Calculated properties

Formula & Symmetry & System & Method & Result \\
\hline
Sc$_{2}$PBi & P6$_{3}$/mmc & at 1 GPa & HSE06 hybrid DFT & lowest ω$_{opt}$(Γ) (< 0 if imaginary) 61.23 cm-1 \\
Hf$_{4}$NiGe & I422 & - & MACE-MPA-0 (machine-learned potential) & lowest ω$_{opt}$(Γ) (< 0 if imaginary) 60.62 cm-1 \\
Rb$_{2}$K$_{3}$AuO$_{2}$Te & Pmm2 & on the lattice of Rb2K3AgO2Te & GGA-PBEsol & lowest ω$_{opt}$(Γ) (< 0 if imaginary) 49.27 cm-1; average ε$_{∞}$ 3.444; isotropically averaged refractive index n(λ → ∞) 1.856 \\
ScHf$_{3}$Zr$_{2}$ & P-62m & - & SevenNet-l3i5 (machine-learned potential) & lowest ω$_{opt}$(Γ) (< 0 if imaginary) 62.66 cm-1 \\
SrNbNO$_{2}$ & I4cm & - & r2SCAN meta-GGA & lowest ω$_{opt}$(Γ) (< 0 if imaginary) 76.89 cm-1 \\
2H-YCuO2 & P63/mmc & -1.6% biaxial strain in the (10-10) plane & r2SCAN meta-GGA & lowest ω$_{opt}$(Γ) (< 0 if imaginary) 29.75 cm-1; average lattice thermal conductivity at 300 K 17.18 W/m-K; lattice contribution to the thermal conductivity normal to the c axis at 300 K 16.51 W/m-K; c-axis phonon thermal conductivity κ$_{ph}$ at T = 300 K 18.53 W/m-K; orientation-averaged phonon thermal conductivity at 300 K for isotopically pure material 17.42 W/m-K \\
Ga5As2Sb3 & R3m & - & GGA-PBEsol & lowest ω$_{opt}$(Γ) (< 0 if imaginary) 34.33 cm-1 \\
Cs2RuClBr5 & I4mm & - & GGA-PBEsol & lowest ω$_{opt}$(Γ) (< 0 if imaginary) 39.44 cm-1 \\